First-principles data

At the r²SCAN on r²SCAN+rVV10 geometries level, an Al atom (bonded to O and 2 C, and to N of the surface) of intact adsorbed AlMe2(OiPr) on NH2/NH3-terminated AlN(0001) (3:1, one adsorbate on each top Al atom) (adsorption density 1.00 nm⁻²) (remark: the slab has an unscreened polarization field) shows a Bader atomic charge q(Al) in the electronic ground state of 2.36 e, a Bader atomic charge q(Al) in the core-hole final state, hole charge counted of 2.54 e and a core-hole-induced increase in the adsorbate's Bader electron count (overestimates CT) of 0.21.